## Zr3SiC2 [No. 194]
r2SCAN meta-GGA results
lightness (L*): 77
a* (CIELAB colour): -2
CIELAB b*: 6
C*ab: 6

## V8Mo3 [No. 12]
r2SCAN meta-GGA results
elastic stiffness C46: -37.5 GPa

## monoclinic RbH2PO4 [No. 14]
r2SCAN meta-GGA results
mean atoms-in-molecules (AIM) charge on Rb: 0.91 e
mean atoms-in-molecules (AIM) charge on H: 0.67 e
mean atoms-in-molecules (AIM) charge on P: 3.87 e
mean atoms-in-molecules (AIM) charge on O: -1.53 e

## Ca6Mg2O [No. 225]
r2SCAN meta-GGA results
interstitial electron count per f.u.: 0.85

## WCrB2 [No. 109]
r2SCAN meta-GGA results
B–B nearest-neighbor distance: 1.84 Å
Cr–B nearest-neighbor distance: 2.23 Å
W–B nearest-neighbor distance: 2.27 Å

## NiAs-type CrSb [No. 194]
r2SCAN meta-GGA results
maximum spin moment within an atomic sphere: 3.23 μ_B
mean spin splitting ⟨ΔEs⟩ of the filled bands (topmost 1 eV): 0.348 eV
mean spin-splitting energy over the first 1 eV of the unoccupied bands: 0.26 eV
maximum spin polarisation of the current: 0.0 %
energy of the lowest competing magnetic order relative to the lowest altermagnetic order: 79 meV per magnetic atom
experimental value: ordered moment = 2.7 μB (for Cr, 298 K, neutron diffraction)

## RhAu4 [I4/m]
r2SCAN meta-GGA results
optical reflectivity R at 450 nm: 60 %
optical reflectivity R at 550 nm: 64 %
optical reflectivity R at 633 nm: 65 %
optical reflectivity R at 650 nm: 65 %

## Tl3Mg2PaS6 [No. 12]
r2SCAN meta-GGA results
electron DOS effective mass: 3.4 m0
effective density of states in the conduction band at 300 K: 1.6e+20 per cm³
splitting between the lowest and second-lowest conduction bands: 0.10 eV
mh*: 0.74 m0
hole DOS effective mass: 1.1 m0
effective valence band density of states (300 K): 2.9e+19 per cm³

## KTl(HF2)2 [I422]
r2SCAN meta-GGA results
in-plane (ab) hole effective mass: 1.4 m0
mh* along c: 0.70 m0

## Ca3RhGa3Ge2 [No. 189]
r2SCAN meta-GGA results
real part of the dielectric function at 633 nm: 6.1
ε″(633 nm): 19

## Ba4Au3Ge [Pmm2]
r2SCAN meta-GGA results
electric field gradient Vzz at Ge: -11.1 ×10²¹ V/m²
η of the EFG at Ge: 0.10
size of the Ge NMR quadrupolar coupling CQ: 52.8 MHz
highest zero-field quadrupole resonance frequency of the Ge nuclei: 8.80 MHz

## SrScS2 [No. 166]
r2SCAN meta-GGA results
Sc–S nearest-neighbor distance: 2.67 Å
Sr–S nearest-neighbor distance: 2.93 Å

## Mg3Al11 [No. 71]
r2SCAN meta-GGA results
optical reflectivity R at 450 nm: 85 %
optical reflectivity R at 550 nm: 85 %
optical reflectivity R at 633 nm: 83 %
optical reflectivity R at 650 nm: 83 %

## Ho2NiAs2 [P63/mmc]
r2SCAN meta-GGA results
plasma energy: 2.10 eV
root mean square (RMS) electron velocity on the Fermi surface: 3.94 ×10⁵ m/s
figure of merit ρ0λ: 47.7 ×10⁻¹⁶ Ω m²
ħω_p,min: 1.66 eV
highest plasma frequency ωp in any direction: 2.28 eV
best-axis ρλ: 42.0 ×10⁻¹⁶ Ω m²

## Rb2MgZnF6 [No. 123]
r2SCAN shifted to the HSE06 gap results
refractive index extrapolated to infinite wavelength: 1.48
clamped-ion dielectric permittivity ε(∞): 2.18
optical constant n at 589 nm: 1.48
optical birefringence (λ → ∞): 0.004
Δn(589 nm): 0.004
Abbe number: 110

## BaAg(SeO3)2 [No. 15]
r2SCAN meta-GGA results
distance to the convex hull: 61 meV per atom
E_coh: 4.01 eV/atom
density: 4.68 g cm⁻³